r2SCAN meta-GGA predicts that alpha-gallium trifluoride has a calculated density of 4.57 g/cm3, an energy above the lowest-energy combination of other phases of -1028 meV per atom and a cohesive energy of 4.27 eV atom⁻¹. As measured, it has a density of 4.47 g/cm³ (rhombohedral) and a cohesive energy of 4.35 eV per atom (heats of formation).
an optimally tuned hybrid (PBE-based) predicts that ordered Mg$_{0.5}$Zn$_{0.5}$SiP$_2$ [P2$_1$] has a tuned fraction of short-range exact exchange of 25.1 % and a mean-square spread of the Wannier orbital chosen for optimal tuning of 2.94 Å².
r2SCAN meta-GGA predicts that ZrCuSiAs-type LaZnAsO has an atomic volume of 19.0 Å³ per atom.
r²SCAN+rVV10 predicts that Na$_2$N [I4/mmm] has an atomic volume of 22.9 Å³ per atom.
r²SCAN+rVV10 with independent particles and HSE06's gap, where absorption reaches 1 per μm predicts that Al$_5$Nb$_3$O$_{12}$ [P6$_3$/mmc] (remark: by direct transitions alone, 0.56 eV above the indirect gap) has a photon energy at α = 1 × 10⁴ cm⁻¹ of 2.52 eV.
r2SCAN meta-GGA predicts that ordered RbLiHg$_{0.5}$Cd$_{0.5}$S$_2$ [P$\bar{4}$m2] has a magnetization M of 0.00 μB/atom.
Boltzmann equation in PET-MAD, on a structure that the potential relaxed and DFT didn't gives Ag$_3$BiNiO$_6$ [C2] (temperature: 300) a wave-like tunneling fraction of κ$_L$ at 300 K from the Boltzmann transport equation with a machine learning potential of 3.79 %, a fraction of the scattering of heat-carrying phonons arising from four-phonon (4ph) processes at 300 K in a Boltzmann transport calculation with a machine learning interatomic potential (MLIP) of 14.5 %, a MFP below which phonons contribute 50% of κ$_{lat}$ at 300 K (ML potential, BTE) of 22.8 nm, a lattice thermal conductivity along the a axis at 300 K from the Boltzmann transport equation with a machine learning interatomic potential of 2.95 W/(m K), a phononic thermal conductivity κ$_{ph}$ parallel to the crystallographic b axis at 300 K from the BTE with a machine learning potential (MLP) of 2.85 W/(m K) and a κ$_L$,c(300 K) from MLIP + phonon BTE of 7.40 W/(m K).
r²SCAN+rVV10 predicts that Mg$_3$Ga$_2$Sb$_2$TeSe$_2$ [Imm2] has an atomic volume of 28.6 Å³ per atom.
r2SCAN meta-GGA predicts that AgAlTe$_3$ [Pnma] has an atomic volume of 30.7 Å³ per atom.
r²SCAN+rVV10, harmonic gives HgSnSe$_2$ [P3m1] (at: M) a r2SCAN-calculated lowest optical vibrational frequency at Γ (minus sign for imaginary modes) of 8 cm⁻¹, a highest Γ-point phonon frequency without LO-TO splitting (r2SCAN) of 198 cm⁻¹, a lowest cell-doubling phonon frequency (r2SCAN, negative if imaginary) of -12 cm⁻¹, a r²SCAN maximum phonon frequency ω$_{max}$ of 200 cm⁻¹ and an ω$_{min}$(M) (r²SCAN, negative if imaginary) of -12 cm⁻¹.
r2SCAN meta-GGA gives Na$_6$Ti$_7$O$_{14}$ [R$\bar{3}$] a largest local moment of 0.56 μ_B, a net magnetization of 0.00 T and an energetic preference for ferromagnetism over the lowest-lying alternative ordering of -9 meV per magnetic atom.
r2SCAN meta-GGA gives Mn3FeRh6 [Cm] a calculated density of 10.09 g/cm3, an energy above the lowest-energy combination of other phases of 81 meV per atom, a cohesive energy of 4.94 eV atom⁻¹ and a density of states at the Fermi energy of 0.80 per eV per atom.
r²SCAN+rVV10 predicts that ordered Cd$_{0.375}$Zn$_{0.625}$Br$_2$ [C2] (temperature: 300) has a four-phonon contribution to the total scattering rate of heat-carrying phonons at 300 K (BTE, r2SCAN) of 18.0 % and a phonon MFP at 50% of cumulative κ$_L$ at 300 K from the Boltzmann transport equation with r2SCAN of 12.2 nm.
r2SCAN meta-GGA gives Ca3ErO4 [No. 221] an atomic volume of 13.4 Å³ per atom.
r²SCAN+rVV10 gives Ge$_3$OF$_4$ [P2$_1$3] a ΔE$_f$ of -1.92 eV atom⁻¹.
r2SCAN meta-GGA predicts that Al$_2$TeO$_6$ [Pbcn] has an atomic volume of 9.5 Å³ per atom.
r²SCAN+rVV10 gives the (101) facet of CuHgZnAlS$_4$ [I$\bar{4}$] (remark: may be polar) a surface energy of 0.80 J/m^2.
HSE06 hybrid DFT predicts that magnesium sulphide [P6$_3$mc] has a highest principal lattice thermal conductivity at 300 K from the Peierls–Boltzmann equation with the HSE06 hybrid functional of 32.46 W/(m K).
PBEsol, with HSE06's band energies gives ordered In$_{0.5}$Al$_{1.5}$O$_3$ [R3] (carriers: electrons) a μ$_n$ from full matrix elements, maximum over axes of 210 cm2/V·s, an ab-plane electron mobility μ$_e$ for tetragonal, trigonal or hexagonal symmetry of 210 cm2/V·s, an electron mobility μ$_n$ parallel to c (tetragonal, trigonal or hexagonal symmetry) of 180 cm2/V·s, a μ(m*$_{DOS}$/m$_0$)^(3/2) for electrons of 47 cm2/V·s, an electron transport relaxation time τ$_e$ of 44 fs and a magnitude of the Seebeck coefficient at an electron concentration of 10¹⁸ cm⁻³ in that model of 320 μV K⁻¹.
DFT (PBEsol) gives Li$_{12}$MgZn$_{12}$In$_4$Ge$_{16}$ [I$\bar{4}$3m] a calculated density of 5.03 g/cm3, an energy above the lowest-energy combination of other phases of 112 meV per atom and a density of states at the Fermi energy of 0.38 per eV per atom.
r²SCAN+rVV10 gives Sr$_3$PbS$_4$ [I4/mmm] an electron DOS mass of 0.61 m0, a m*$_{DOS}$,h of 0.91 m0, a minimum energy separation to the next conduction band for states near the CBM of 0.09 eV, a smallest principal value of the conduction-band effective mass tensor of 0.19 m0, a largest principal value of the conduction-band effective mass tensor of 2.00 m0 and a splitting between the spin-up and spin-down conduction band minima of 0.00 eV.
r2SCAN meta-GGA gives the (20$\bar{3}$) facet of ZnCoMn$_5$N$_7$ [Cm] a surface energy of 0.90 J/m^2.
r2SCAN meta-GGA gives SrGe3Si4 [R-3m] a modulus of elasticity in shear of 54 GPa and a Young's modulus of 130 GPa.
HSE06 hybrid DFT predicts that LaZnSbO [P4/nmm] has a calculated bandgap energy of 0.57 eV.
r2SCAN meta-GGA predicts that HgTl$_3$ [Pm$\bar{3}$m] has a magnetization M of 0.00 μB/atom.
r²SCAN+rVV10 predicts that SrSc$_2$Se$_4$ [Pnma] (temperature: 300) has a lattice thermal conductivity κ$_L$ in the c direction at 300 K from the phonon BTE with the r2SCAN functional of 2.41 W/(m K).
r²SCAN+U with independent particles and HSE06's gap, at long wavelengths predicts that nickel sesquioxide [R$\bar{3}$] (gap: HSE06, wavelength: 589, thickness: 500) has a n(0) (IPA) of 3.44 and an independent-particle birefringence Δn in the long-wavelength limit of 0.019.
HSE06 hybrid DFT gives Rb$_2$PrSbSe$_4$ [P2$_1$/m] (remark: 4f levels left out) a calculated minimum direct band gap of 1.83 eV.
r2SCAN meta-GGA gives Ti2Ag5C [P-3m1] (spin-orbit: if heavy) a ρ(300 K) for 8 nm × 8 nm wire (r2SCAN, SOC-corrected where applicable) of 24.3 μΩ·cm.
r²SCAN+rVV10, for the best-conducting or the mean polarisation gives CuSeS [P2$_1$3] (remark: above a zero of ε1 at 1.73 eV that is too damped to count) a ħω_p of the lowest plasmon (most conductive polarisation or polarisation average) of 20.42 eV.
r2SCAN meta-GGA gives calcium monocarbide [Cmcm] a ΔE$_f$ of -0.19 eV atom⁻¹.
at 1550 nm, r²SCAN carried to HSE06's gap by Miller's rule predicts that ordered Hg$_{0.5}$Cd$_{0.5}$I$_2$ [I$\bar{4}$] (wavelength: 1550) has a maximum phase-matched effective nonlinear coefficient at 1550 nm of 0.00 pm/V, a phase-matched figure of merit d_eff²/n³ at 1550 nm of 0.00 pm²/V², a powder d$_{eff}$ (λ = 1550 nm) of 16.38 pm/V and a d$_{max}$ at 1550 nm for E(2ω) ∥ E(ω) of 22.37 pm/V.